When one Si atom on suspended graphene with a hexagonal hexavacancy whose 6 edge carbons are substituted with O is calculated with RPBE-D3(0) on r2SCAN+rVV10 geometries (remark: barely checked against measurements), the binding energy (at its deepest site, against the free atom, positive if bound) is 2.49 eV.
When adsorbed SiH4 on the Si-terminated CoSi2(111) slab with a preadsorbed iPr-amd coverage of 1.3 nm⁻² (1.49 nm² cell, iPr-amd: N,N'-diisopropylacetamidinate) is calculated with optB88-vdW//rev-vdW-DF2 (remark: the same calculation in rev-vdW-DF2 missed its lab check on clean surfaces), the adsorption energy (negative if bound) is -0.34 eV.
When the decomposition of chemisorbed or physisorbed Hf(NH3)F2 to surface-bound Hf(NH2)F2 and H on Hf/N-terminated HfN(100) is calculated with rev-vdW-DF2 (remark: this method missed its lab check; the barrier may be too low, as DFT didn't follow the whole path), the activation barrier from the adsorbed reactant is 0.58 eV.
When Al(CH3)F* dissociation to AlF* + CH3* on Ni2Al3(10-11)-Al is calculated with r2SCAN+rVV10//rev-vdW-DF2 (remark: this method puts whole depositions too far uphill), the reaction energy (each species adsorbed separately) is -0.18 eV.
When interstitial hydrogen in amorphous indium aluminum zinc oxide (In:Al:Zn = 3:1:2) (per-site values, averaged) is calculated with DD-PBE0 (remark: a learned potential made the glass; not checked against measurements), the lowest single-hop barrier (charge +1, the proton moves to another O) is 0.70 eV.
When N on O's site in a stack of monoclinic HfO2(010) between Mo(110) electrodes (4.4 Å from the electrode's outer plane at interface 1, in the monoclinic HfO2, at a site bonded to 3 Hf, 9.4×10¹³ per cm²) is calculated with LAK (remark: one site in one model; not checked against measurements), the formation energy at the electrode's Fermi level (against N2 molecules and O2 molecules) is 3.49 eV.
We ran ωB97M-V//r2SCAN+rVV10 on the reaction Ga* + Cl* + CH3COOH(g) → Ga(CH3COO)* + HCl(g) at a top Ga atom (originally bonded to 3 N and 2 Cl) on GaN(0001) with 3 Cl per 4 outermost Ga atoms (1.05 nm² slab cell) (remark: not checked against measurements; the polar slab has an unscreened field) and found that its reaction energy of the ligand's uptake is -0.94 eV.
We ran rev-vdW-DF2 on the reaction (CH3)2NNH2* → N(CH3)2* + NH2* on Ru(0001) precovered with 1.3 hfac per nm² (1.59 nm² cell, hfac: hexafluoroacetylacetonate) (remark: this method missed its lab check on clean surfaces' barriers; any barrier to entering the layer is left out) and found that its energy of the transition state relative to the gas-phase reactant is -1.91 eV.
When the reaction Fe* + Cl* + Hhfac(g) → Fe(hfac)* + HCl(g) at a top Fe atom (originally bonded to 5 Cl) on FeCl2(10-14) (1.50 nm² cell) is calculated with HSE06-D3(BJ)//r2SCAN+rVV10 (remark: not checked against measurements), the reaction energy of the ligand's uptake is 0.45 eV.
We ran r2SCAN+rVV10//rev-vdW-DF2 on the surface reaction SiH3N(CH3)2(a) → N(CH3)2(a) + SiH3(a) on Si-terminated TaSi2(10-12) with Cl preadsorbed at 7.9 atoms nm⁻² (slab cell with a surface area of 1.53 nm²) (remark: the same calculation in rev-vdW-DF2 missed its lab check on clean surfaces' barriers; the layer has a lower arrangement that the search missed; the surface itself rearranges; the layer rearranges into a higher form than its reference, and a lower one may exist; may include a further rebuilding of the surface) and found that its energy of the transition state less that on the clean surface, both relative to the gas is 1.57 eV.
We ran r2SCAN+rVV10 on the etch step *AlCl2 + HCl(g) → *AlCl2-Cl + H (on 1 Cl) (HCl splitting its H-Cl bond; once the site has reacted with 2 HCl) on bare α-Al2O3(1-102) (1.22 nm² cell) (remark: so low a frequency is only rough) and found that its lower bound on the transition state's imaginary frequency is 90 cm-1.
We ran PBE0-D3(BJ)/SMD//B3LYP-D4 on the aq. reaction producing GeH3Br + GeBr(OH)2(GeH3) from Br2 + Ge(OH)2(GeH3)2 (non-ionized species at 1 mol·L⁻¹ in pure water, solvent not modeled explicitly) (remark: checked against only a few measurements) and found that its Gibbs energy of reaction at 25 °C is -248.1 kJ/mol.